formula & symmetry & functional & formation energy [eV/atom] \\
\hline
Hf27P16 & Immm & DFT-r2SCAN & -1.17 \\
strontium germanide (Sr5Ge4) & C2/m & DFT-r2SCAN & -0.66 \\
C4H10N3O5P & P-1 & r2SCAN+rVV10 & -0.77 \\
Zr2MnIr intermetallic & P4/mmm & DFT-r2SCAN & -0.48 \\
CaPbTeO6 & P312 & DFT-r2SCAN & -1.63 \\
cesium potassium thallium bromide (CsK2TlBr4) & P2/m & r2SCAN+rVV10 & -1.71 \\
Mg4GeS6 & Cc & DFT-r2SCAN & -1.29 \\
Ca2Cu4AsP3 & P-4m2 & DFT-r2SCAN & -0.61 \\